DFT results

1. rhombohedral Al3O6Sc (No. 148): r²SCAN total magnetic moment per atom 0.00 μ_B/atom
2. LaBSe3 (P21/c), (100) surface: r2SCAN+rVV10 E_surf 0.44 J m⁻²
3. trigonal AgOs2Pt2 (No. 164), face: (0 0 1): a learned potential, on slabs that it relaxed and DFT didn't weighted surface energy ⟨γ⟩ from the Wulff construction (slabs optimised with an ML potential, not with DFT) 2.32 J m⁻², area fraction of the dominant facet family in the Wulff shape (MLIP-relaxed slabs, no DFT relaxation) 36 %, flatness of the equilibrium crystal shape from slabs relaxed with a machine-learning potential rather than DFT 1.52, elongation of the Wulff construction from slabs optimized with a machine learning interatomic potential but not with DFT 1, Wulff shape sphericity (MLIP-relaxed slabs, no DFT relaxation) 0.89, area fraction of {001} facets in the Wulff shape (MLIP-relaxed slabs, no DFT relaxation) 36 %
4. LaNiGe2 (Cmcm), (010) surface: PET-MAD (on structures that it relaxed, not DFT) MLIP activation barrier Ea for H2 dissociation from the gas phase at MLIP-optimized geometries 0.31 eV
5. ScGe (Cmcm), (001) surface: r²SCAN E_surf 1.26 J m⁻²
6. surface of HO–Si(O)–O–Si–PH2 dimer units strained to ε = +0.5%: GGA-PBE strain and steric energy penalty 0.45 eV per dimer, ionization energy 4.90 eV
7. Al-doped Ag (dilute limit, +0.7 GPa, 350 °C): VASP (PBE) (remark: positive pressure is hydrostatic tension) binding energy of the vacancy–solute complex 0.0100 eV, solute relaxation volume -3.35 Å^3, jump-rate prefactor 2.35 THz, base-10 logarithm of the solute diffusivity D in cm²/s -12.32
8. orthorhombic MoP2Ru2Zr (No. 31): GGA-PBEsol calculated density 8.89 g/cm3, DOS at EF 0.59 per eV per atom